interstitial O₂ in a-InGaZnO with In:Ga:Zn = 3:1:2 by DFT-HSE06 (remark: a learned potential made the glass; not checked against measurements, and a related check on crystals missed) -> SD of U over void-adjacent sites 0.45 eV